Simulation summary

Formula; System; Theory; Remark; ε(+3/+2) − E_VBM, a-SiO2 [eV]; Depth of the (+3/+2) defect level below the conduction band edge of amorphous SiO2 [eV]
near-interface Si_C defect in SiO2/4H-SiC(1-100); on the 4H-SiC side, 0.7 Å from interface 1, site with 4 Si nearest neighbors; HSE06; "one site in one model; one charge is only metastable; includes a wider rearrangement of the stack; this method missed its lab check"; 1.88; 5.59